First-principles data

When BiSbS2O6F2 [Pm] is calculated with PBEsol, the ρ_calc is 4.252 g/cm^3, the mean distance to the closest neighbouring atom is 1.724 Å, the lattice parameter a is 4.596 Å, the unit-cell parameter b is 6.944 Å, the c lattice constant is 6.472 Å and the average nearest-neighbor distance around Bi (CN = 7) is 2.384 Å.

We ran HSE06 on CsAuH2 [R-3m] and found that its ρ_calc is 4.553 g/cm^3, its mean distance to the closest neighbouring atom is 2.018 Å, its lattice parameter a is 5.190 Å, its c lattice constant is 15.57 Å and its mean distance d_avg of the 6 nearest atoms from the Cs site is 3.144 Å.

We ran r²SCAN+D3(BJ) on trigonal ZrV₂S₅Te [P3m1] and found that its ρ_calc is 4.348 g/cm^3, its mean distance to the closest neighbouring atom is 2.476 Å, its lattice parameter a is 3.393 Å, its c lattice constant is 18.42 Å and its mean distance d_avg of the 6 nearest atoms from the Zr site is 2.535 Å.

We ran r2SCAN on orthorhombic Mo₂HfN [Cmmm] and found that its ρ_calc is 10.99 g/cm^3, its mean distance to the closest neighbouring atom is 2.143 Å, its lattice parameter a is 4.498 Å, its unit-cell parameter b is 8.276 Å, its c lattice constant is 3.121 Å and its mean distance d_avg of the 2 nearest atoms from the Mo site is 2.108 Å.

When HfMo3SSe5Te2 [Pm] is calculated with r²SCAN+rVV10, the ρ_calc is 7.119 g/cm^3, the mean distance to the closest neighbouring atom is 2.554 Å, the lattice parameter a is 5.968 Å, the unit-cell parameter b is 3.427 Å, the c lattice constant is 13.10 Å and the angle β between the conventional lattice vectors a and c is 90.31 degrees.

We ran r2SCAN on BaSrNb2O6 [Fm-3m] and found that its ρ_calc is 6.243 g/cm^3, its mean distance to the closest neighbouring atom is 2.203 Å, its lattice parameter a is 8.139 Å, its average nearest-neighbor distance around Ba (CN = 12) is 2.878 Å and its average nearest-neighbor distance around Sr (CN = 12) is 2.878 Å.

When cubic MnBa₂TeO₆ [Fm3̄m] (-1.5% biaxial strain in the (001) plane) is calculated with HSE06 (remark: not the ground state), the ρ_calc is 6.715 g/cm^3, the mean distance to the closest neighbouring atom is 2.132 Å, the shortest Mn–neighbor distance in the first coordination shell is 2.129 Å, the maximum first-shell Mn–neighbour separation r_max is 2.243 Å and the lattice strain perpendicular to the (001) planes is 1.558 %.

When Fe3Ag3O4 [R-3m] is calculated with r2SCAN (remark: not the ground state), the ρ_calc is 5.860 g/cm^3, the mean distance to the closest neighbouring atom is 1.948 Å, the lattice parameter a is 6.182 Å, the c lattice constant is 14.26 Å and the mean distance d_avg of the 2 nearest atoms from the Fe site is 1.855 Å.

When monoclinic BaC₂N₂Se₂ [C2/c] is calculated with r2SCAN, the ρ_calc is 3.499 g/cm^3, the mean distance to the closest neighbouring atom is 1.588 Å, the lattice parameter a is 10.89 Å, the unit-cell parameter b is 7.008 Å, the c lattice constant is 8.639 Å and the angle β between the conventional lattice vectors a and c is 90.08 degrees.

We ran r2SCAN on L12 GaFe₃ (-1% biaxial strain in the (001) plane) and found that its ρ_calc is 8.203 g/cm^3, its mean distance to the closest neighbouring atom is 2.549 Å, its shortest Fe–neighbor distance in the first coordination shell is 2.549 Å, its maximum first-shell Fe–neighbour separation r_max is 2.582 Å and its lattice strain perpendicular to the (001) planes is 1.525 %.

When trigonal ordered Rb₀.₅Cs₂.₅P [P3m1] is calculated with r2SCAN, the ρ_calc is 3.712 g/cm^3, the mean distance to the closest neighbouring atom is 3.575 Å, the lattice parameter a is 6.204 Å, the c lattice constant is 10.90 Å and the avg. 1NN shell distance (Cs site) is 3.929 Å.

We ran r2SCAN on rhombohedral PdCaH₂ [R3̄m] and found that its ρ_calc is 4.230 g/cm^3, its mean distance to the closest neighbouring atom is 1.814 Å, its lattice parameter a is 3.886 Å, its c lattice constant is 13.37 Å and its mean distance d_avg of the 6 nearest atoms from the Ca site is 2.318 Å.